* Ag₂CuSn(100) surface in Pmn2₁, 6.9 Å film: DFT (PBEsol) surface energy per unit area 0.8 J/m^2
* HgZnSSe(112̄0) surface in P3m1, 6.1 Å film: MACE-MPA-0 (machine-learned potential) surface energy per unit area 0.2 J/m^2
* TaNb2C3 in I4/mmm: DFT (PBEsol) atomic volume 11 Å^3/atom
* Mg₂BrCl₃, 2D form: r2SCAN meta-GGA ionization potential 7.0 eV